According to r2SCAN on HSE06 geometries, the F–S complex (F(O)–S(O)) in monoclinic HfO2 (charge 0, spin 1/2, on the O site with 3 Hf at a mean 2.08 Å and the O site with 3 Hf at a mean 2.08 Å, about C1 symmetry, nucleus: O with 4 Hf at 2.12 to 2.28 Å, 2.14 Å from the atom with the most spin) (remark: this charge is never the stable one) has an electric quadrupole interaction constant eQV_zz/h of O-17 of -0.40 MHz and a spin density integrated over the atom's Voronoi cell of 0.078 electrons.